Calculated properties

Calculations on GeSeZn (space group P3m1) with r2SCAN+rVV10 yield a ΔEf of -0.03 eV per atom.
Calculations on HgMgSe3TeZn2 (space group Cm) (Cm ordering, 50% unlike pairs) with GGA-PBEsol yield a ΔEf of -0.61 eV per atom.